DFT results

[HISS] Rh2MoO6 (P42/mnm, #136), (001) slab, 4.5-Å-thick slab (remark: doubtful): calculated band gap = 2.12 eV
[HSE06] La2Rh2Au (P4/mbm, #127), (100) slab, 7.4-Å-thick slab: calculated band gap = 0.00 eV
[r2SCAN] Al3PAs2 (C2, #5), (100) slab, 11.9-Å-thick slab: calculated band gap = 1.42 eV
[r2SCAN] LaAlSi2 (P-3m1, #164): calculated band gap = 0.00 eV
[HSE06] paratellurite (tellurium(IV) oxide): calculated band gap = 4.09 eV [experimental value: optical gap 3.75 eV (α)]
[r2SCAN+SOC] BaCu4P2 (C2/m, #12), (110) slab, 3.8-Å-thick slab: calculated band gap = 0.00 eV
[r2SCAN] orthorhombic YFeO3 (Pnma), (001) surface, 5.1 Å film: calculated band gap = 0.00 eV [experimental value: YFeO3 (Pnma): band gap 2.6 eV (n-type)]
[r2SCAN] NbMo6 (R-3m, #166): calculated band gap = 0.00 eV
[HSE12s] Tl6SePo2 (C2/m), (001) surface, 8.2 Å film: calculated band gap = 0.20 eV
[HLE17] ordered SrSbO2Br0.5Cl0.5 (Pm, #6): calculated band gap = 4.13 eV
[r2SCAN+D3(BJ)] CsNa2Bi (Fm-3m, #225): calculated band gap = 0.67 eV
[GAM] InCu3O2 (Cmce, #64) (remark: doubtful: so small a gap may close between the k-points): calculated band gap = 0.02 eV
[LDA] Au4Ag3 (Immm): calculated band gap = 0.00 eV
[PBEsol] EuPdGe3 (I4mm), (100) surface, 6.6 Å film: calculated band gap = 0.00 eV
[HSE06+D3(BJ)] ordered TiPtS3Te0.5Se0.5 (P1, #1): calculated band gap = 0.63 eV
[PBEsol] WRu2Zn (Fm-3m, #225), (110) slab, 6.4-Å-thick slab: calculated band gap = 0.00 eV
[r2SCAN] ordered InAs0.4Sb0.6 (Imm2, #44): calculated band gap = 0.00 eV [experimental value: InAs0.4Sb0.6 (alloy, F-43m): optical gap 0.1 eV (298 K, approximate composition of gap minimum; may be raised by Moss-Burstein shift, optical absorption)]
[PBEsol] MgHg2Zn2Te5 (R3m), (11-20) surface, 8.9 Å film: calculated band gap = 1.30 eV
[PBEsol] Cs4IrO4 (C2/m, #12): calculated band gap = 0.17 eV
[HSE06] ZnO (zinc monoxide) (Pnma, #62), (001) slab, 10.4-Å-thick slab: calculated band gap = 2.72 eV [experimental value: bulk ZnO (wurtzite, P63mc): band gap 3.2 eV]
[HSE06] TaPt2 (I4/mmm, #139), (110) slab, 4.8-Å-thick slab: calculated band gap = 0.00 eV
[HSE06] ZnAl4As4Se (R3m, #160), (11-20) slab, 4.0-Å-thick slab: calculated band gap = 2.72 eV
[r2SCAN] MgCd4S5 (I-4m2), (100) surface, 6.2 Å film: calculated band gap = 2.28 eV
[HSE06] CaNiIn4 (Cmcm, #63): calculated band gap = 0.00 eV